Computed values

When the point defect Os$_{\mathrm{Ga}}$ in monoclinic gallium oxide (charge +1, spin 1, on the Ga site with 6 O at a mean 2.00 Å, about Cs symmetry, nucleus: Os with 6 O at 1.96 to 2.06 Å, part of the defect and with the most spin) is calculated with DD-PBE0 on HSE06 geometries (remark: transition-metal guests' couplings missed their lab check; much of the isotropic part may be the PAW potential's error; the PAW potential made test molecules' isotropic parts too large; the orbital term is left out, and may be large; the isotropic part lacks core polarization), the isotropic part of the ¹⁸⁹Os hyperfine tensor is -389 MHz.